Calculated properties

In5As2Sb3 in C2/m, neutral In vacancy (next to 3 As and 3 Sb), 30-atom cell
functional: r2SCAN
mean outward NN displacement Δr around the defect: -0.548 angstrom
largest host-atom relaxation distance: 3.031 angstrom

ScTaRuFe in F-43m
functional: OFR2
remark: doubtful
average DOS within approximately ±0.4 eV of the Fermi level: 0.362 states/eV per atom

SrCu2Se2 in P-3m1, (11-20) surface, 8.2 Å film
functional: HISS
electron affinity (EA): 2.35 eV

In2Ga2TeS5 in Cm
functional: HSE06+D3(BJ)
median optical transition energy E_med: 6.079 eV